{"compound": "rhombohedral Mg3Hg4Se7", "space_group": "R3m, #160", "system": "R3m atomic arrangement with 43% mixed pairs", "method": "DFT-r2SCAN", "energy relative to the R3m order with 14% unlike pairs [meV/atom]": 2.591}
{"compound": "tetragonal Hf2MnPt9", "space_group": "P4/mmm, #123", "system": "antiferromagnetic order between adjacent (100) planes", "method": "DFT-PBEsol", "density [g/cm³]": 19.45, "mean distance to the nearest neighbour [Å]": 2.777}
{"compound": "tetragonal CsNa2Mn2F7", "space_group": "I4/mmm, #139", "method": "DFT-r2SCAN", "largest spin moment on one atom [μB]": 4.590}
{"compound": "hexagonal LiEuBi", "space_group": "P63/mmc, #194", "method": "MGGAC", "magnetic moment [μB/atom]": 2.3}
{"compound": "monoclinic Rb4ZnCdGeSn", "space_group": "Cm, #8", "system": "using the Rb4ZnCdPbSn cell parameters", "method": "mBJ", "calculated band gap [eV]": 0.7}
{"compound": "tetragonal Sr2Pt3LiSb4", "space_group": "P-4m2, #115", "method": "mBEEF", "density of states within about 0.2 eV of the Fermi level [states/eV per atom]": 0.341}
{"compound": "triclinic Mo2O2ICl7", "space_group": "P1, #1", "method": "DFT-HSE06", "remark": "doubtful", "hole mass (harmonic mean over directions) [m_e]": 2.848}
{"compound": "hexagonal Eu4PdCuZn2", "space_group": "P-6m2, #187", "method": "rVV10", "formation energy [eV/atom]": -0.3}
{"compound": "tetragonal WRu8", "space_group": "I4/mmm, #139", "method": "DFT (LDA)", "remark": "doubtful: it includes the strain energy of another functional's geometry", "formation energy [eV/atom]": 0.1}
{"compound": "tetragonal Al3B2As5", "space_group": "I-4m2, #119", "method": "B1WC", "calculated band gap [eV]": 1.4}
{"compound": "monoclinic V3InO7", "space_group": "P21/m, #11", "method": "PBE+U", "volume [Å³/atom]": 12}
{"compound": "monoclinic InSbF6", "space_group": "C2/m, #12", "system": "under uniaxial strain of +3% in the [100] direction", "method": "DFT (LDA)", "hole mass (harmonic mean over directions) [m_e]": 0.999}